Calculated properties

InGaZnO<sub>4</sub> quenched into the amorphous state at 270 K ps⁻¹, O atom (bonded to 3 In; 2.74 Å from the defect) at an O vacancy holding two H (charge 0; as two H on metals; the missing O was bonded to 2 In, 1 Ga and 1 Zn; nearest metals Ga at 1.8 Å, In at 2.2 Å, In at 2.3 Å, Zn at 2.3 Å and In at 3.6 Å)
functional: HSE06 on r2SCAN geometries
remark: such values missed their lab check; a learned potential made the glass
NQCC C_Q for ¹⁷O: -4.11 MHz